Simulation summary

| crystal | system | functional | remark | result |
|---|---|---|---|---|
| isolated neutral Cr–Pb diatomic system | most stable electronic state found, E = 0 for the dissociated atoms | scalar-relativistic LDA | not checked against measurements | interaction energy ΔE_int at 0.3 Å 10839.4 eV; interaction energy ΔE_int at 0.35 Å 7192.0 eV; interaction energy ΔE_int at 0.4 Å 4905.6 eV; interaction energy ΔE_int at 0.45 Å 3467.0 eV; interaction energy ΔE_int at 0.5 Å 2519.7 eV; interaction energy ΔE_int at 0.6 Å 1378.7 eV |
| isolated neutral N–Kr diatomic system | most stable electronic state found, E = 0 for the dissociated atoms | scalar-relativistic ωB97M-V | not checked against measurements | interaction energy ΔE_int at 2.6 Å 0.269 eV; interaction energy ΔE_int at 2.8 Å 0.117 eV; interaction energy ΔE_int at 3 Å 0.043 eV; interaction energy ΔE_int at 3.25 Å 0.005 eV |
| an isolated pair of neutral Cl and Au atoms | lowest electronic state found, relative to the separate atoms | scalar-relativistic PBE0 | not checked against measurements | interaction energy ΔE_int at 0.7 Å 622.6 eV; interaction energy ΔE_int at 0.8 Å 372.4 eV; interaction energy ΔE_int at 0.9 Å 224.8 eV; interaction energy ΔE_int at 1 Å 138.4 eV; interaction energy ΔE_int at 1.1 Å 86.57 eV; interaction energy ΔE_int at 1.2 Å 54.41 eV |
| isolated neutral Na–Cl diatomic system | most stable electronic state found, E = 0 for the dissociated atoms | scalar-relativistic r2SCAN | not checked against measurements | interaction energy ΔE_int at 0.4 Å 906.5 eV; interaction energy ΔE_int at 0.45 Å 694.2 eV; interaction energy ΔE_int at 0.5 Å 522.7 eV; interaction energy ΔE_int at 0.6 Å 292.2 eV; interaction energy ΔE_int at 0.7 Å 170.7 eV; interaction energy ΔE_int at 0.8 Å 105.2 eV |
| isolated neutral Rh–Xe diatomic system | most stable electronic state found, E = 0 for the dissociated atoms | scalar-relativistic MP2 | not checked against measurements | interaction energy ΔE_int at 2.4 Å -0.754 eV; interaction energy ΔE_int at 2.6 Å -0.759 eV |
| isolated neutral B–I diatomic system | most stable electronic state found, E = 0 for the dissociated atoms | scalar-relativistic PBE0 | not checked against measurements | interaction energy ΔE_int at 0.2 Å 5127.1 eV; interaction energy ΔE_int at 0.25 Å 3207.0 eV; interaction energy ΔE_int at 0.3 Å 2114.7 eV; interaction energy ΔE_int at 0.35 Å 1469.1 eV; interaction energy ΔE_int at 0.4 Å 1065.7 eV; interaction energy ΔE_int at 0.45 Å 794.3 eV |
| isolated neutral Sc–Pd diatomic system | most stable electronic state found, E = 0 for the dissociated atoms | scalar-relativistic MP2 | not checked against measurements | interaction energy ΔE_int at 1.3 Å 23.99 eV; interaction energy ΔE_int at 1.5 Å 6.114 eV; interaction energy ΔE_int at 1.6 Å 2.020 eV; interaction energy ΔE_int at 1.8 Å -1.792 eV; interaction energy ΔE_int at 2 Å -2.854 eV |
| isolated neutral Se–Ir diatomic system | most stable electronic state found, E = 0 for the dissociated atoms | scalar-relativistic Hartree-Fock | not checked against measurements | interaction energy ΔE_int at 0.35 Å 8957.7 eV; interaction energy ΔE_int at 0.4 Å 6142.6 eV; interaction energy ΔE_int at 0.45 Å 4337.5 eV; interaction energy ΔE_int at 0.5 Å 3101.3 eV; interaction energy ΔE_int at 0.6 Å 1620.9 eV; interaction energy ΔE_int at 0.7 Å 909.7 eV |
| an isolated pair of neutral Sc and Sn atoms | lowest electronic state found, relative to the separate atoms | scalar-relativistic CCSD(T) | not checked against measurements | interaction energy ΔE_int at 1.3 Å 50.84 eV; interaction energy ΔE_int at 1.4 Å 34.33 eV; interaction energy ΔE_int at 1.5 Å 22.86 eV; interaction energy ΔE_int at 1.6 Å 15.14 eV; interaction energy ΔE_int at 1.8 Å 6.310 eV; interaction energy ΔE_int at 2 Å 2.151 eV |
| an isolated pair of neutral B and K atoms | lowest electronic state found, relative to the separate atoms | scalar-relativistic MP2 | not checked against measurements | interaction energy ΔE_int at 2.2 Å -0.224 eV |
| isolated neutral H–Ar diatomic system | most stable electronic state found, E = 0 for the dissociated atoms | scalar-relativistic r2SCAN | not checked against measurements | interaction energy ΔE_int at 0.05 Å 3726.9 eV; interaction energy ΔE_int at 0.07 Å 2390.8 eV; interaction energy ΔE_int at 0.1 Å 1433.3 eV; interaction energy ΔE_int at 0.125 Å 1014.0 eV; interaction energy ΔE_int at 0.15 Å 753.6 eV; interaction energy ΔE_int at 0.2 Å 463.3 eV |
| an isolated pair of neutral Fe and Sn atoms | lowest electronic state found, relative to the separate atoms | scalar-relativistic Hartree-Fock | not checked against measurements | interaction energy ΔE_int at 0.3 Å 8243.4 eV; interaction energy ΔE_int at 0.35 Å 5561.8 eV; interaction energy ΔE_int at 0.4 Å 3885.3 eV; interaction energy ΔE_int at 0.45 Å 2809.3 eV; interaction energy ΔE_int at 0.5 Å 2049.3 eV; interaction energy ΔE_int at 0.6 Å 1090.8 eV |
| isolated neutral B–C diatomic system | most stable electronic state found, E = 0 for the dissociated atoms | scalar-relativistic MP2 | not checked against measurements | interaction energy ΔE_int at 0.25 Å 505.6 eV; interaction energy ΔE_int at 0.3 Å 336.5 eV; interaction energy ΔE_int at 0.35 Å 233.5 eV; interaction energy ΔE_int at 0.4 Å 168.2 eV; interaction energy ΔE_int at 0.45 Å 125.3 eV; interaction energy ΔE_int at 0.5 Å 95.99 eV |
| isolated neutral Fe–La diatomic system | most stable electronic state found, E = 0 for the dissociated atoms | scalar-relativistic MP2 | not checked against measurements | interaction energy ΔE_int at 1 Å 133.1 eV; interaction energy ΔE_int at 1.1 Å 77.47 eV; interaction energy ΔE_int at 1.2 Å 44.28 eV |
| an isolated pair of neutral Be and Ar atoms | lowest electronic state found, relative to the separate atoms | scalar-relativistic ωB97M-V | not checked against measurements | interaction energy ΔE_int at 0.7 Å 98.64 eV; interaction energy ΔE_int at 0.8 Å 66.93 eV; interaction energy ΔE_int at 0.9 Å 44.68 eV; interaction energy ΔE_int at 1 Å 29.43 eV; interaction energy ΔE_int at 1.1 Å 19.35 eV; interaction energy ΔE_int at 1.2 Å 12.84 eV |
| isolated neutral In–Xe diatomic system | most stable electronic state found, E = 0 for the dissociated atoms | scalar-relativistic PBE0 | not checked against measurements | interaction energy ΔE_int at 1.4 Å 62.60 eV; interaction energy ΔE_int at 1.5 Å 44.06 eV; interaction energy ΔE_int at 1.6 Å 31.31 eV; interaction energy ΔE_int at 1.8 Å 16.06 eV; interaction energy ΔE_int at 2 Å 8.335 eV; interaction energy ΔE_int at 2.2 Å 4.346 eV |